## WS2 (0001) [P63/mmc]/SrF2 (111) [Fm-3m] junction
r2SCAN+rVV10 with HSE06 band edges results
E_v(WS2) - E_v(SrF2): 4.24 eV
E_c(WS2) - E_c(SrF2): -3.32 eV

## F-43m ZnTe(110) on P3121 Te(10-10)
r2SCAN+rVV10 with HSE06 band edges results
E_v(ZnTe) - E_v(Te): -0.17 eV
E_c(ZnTe) - E_c(Te): 1.45 eV

## P-4m2 InGaP2(100) [zincblende (110)] on I-42d CuGaSe2(110)
r2SCAN+rVV10 results
remark: not checked against measurements
E_v(InGaP2) - E_v(CuGaSe2): -0.37 eV
E_c(InGaP2) - E_c(CuGaSe2): 0.43 eV

## I-42d MgGeAs2(110) on I-42d CdGeAs2(110), fit 3
r2SCAN+rVV10 with dielectric-dependent hybrid r2SCAN band edges results
remark: this method missed its lab check
E_v(MgGeAs2) - E_v(CdGeAs2): -0.34 eV
E_c(MgGeAs2) - E_c(CdGeAs2): 0.89 eV

## BaTiO3 (100) [Amm2]/HfPdSn (100) [F-43m] junction
r2SCAN+rVV10 with HSE06 band edges results
E_v(BaTiO3) - E_v(HfPdSn): -3.41 eV
E_c(BaTiO3) - E_c(HfPdSn): -0.47 eV

## CdTe (100) [F-43m]/HgCdTe2 (001) [P-4m2] [zincblende (100)] junction
HSE06 results
remark: not checked against measurements
E_v(CdTe) - E_v(HgCdTe2): -0.22 eV
E_c(CdTe) - E_c(HgCdTe2): 0.63 eV

## F-43m GaSb(110) on R-3m CsICl2(10-11)
r2SCAN+rVV10 with HSE06 band edges results
E_v(GaSb) - E_v(CsICl2): 2.61 eV
E_c(GaSb) - E_c(CsICl2): 0.02 eV

## ZnIn2Te4 (100) [I-4]/MgSiAs2 (101) [I-42d] junction
r2SCAN+rVV10 with HSE06 band edges results
E_v(ZnIn2Te4) - E_v(MgSiAs2): 0.02 eV
E_c(ZnIn2Te4) - E_c(MgSiAs2): -0.29 eV